rutile GeO2 (space group P4_2/mnm); r²SCAN; distance between Ge and its 4 nearest O neighbours: 1.89 Å; longitudinal force constant Φ_L(Ge–O) for the 4 O atoms nearest to Ge: 8.7 eV/Å²; interatomic distance r between Ge and its 5th–6th closest O atoms: 1.91 Å; radial spring constant between germanium and the 5th to 6th closest oxygen atoms: 6.1 eV/Å²
periclase (MgO), Ge_Mg defect, uncharged; PBEsol; distance between Ge and its 6 nearest O neighbours: 2.22 Å; longitudinal force constant Φ_L(Ge–O) for the 6 O atoms nearest to Ge: 1.3 eV/Å²